Simulation summary

amorphous SiO₂ (1.4 free OH per nm²), ligand transfer O* + CCl4 → O-CCl3* + Cl*, which hands Cl to a top Si atom (originally bonded to 4 O), surface area of 1.45 nm² per cell by HSE06-D3(BJ)//r2SCAN+rVV10 (remark: not checked against measurements; one patch of a glass that a learned potential made; the saddle may be that of another motion; the site is in a strained three-membered ring; the surface is metastable, as it has a lower form) -> activation barrier (from the adsorbed state) 2.48 eV, transition-state energy (relative to the separated reactants) 1.86 eV, reverse barrier 3.64 eV, overall barrier (largest rise from any state to a later one) 2.48 eV
Cl-covered Si(110), reaction GeCl2(g) + Cl* → GeCl3* (insertion in a surface bond) at a surface Si atom, 1.25 nm² cell by rev-vdW-DF2//r2SCAN+rVV10 (remark: not checked against measurements; includes the strain of a crowded layer) -> activation barrier (from the adsorbed state) 1.90 eV, transition-state energy (relative to the separated reactants) 1.50 eV, reverse barrier 1.11 eV, overall barrier (largest rise from any state to a later one) 1.90 eV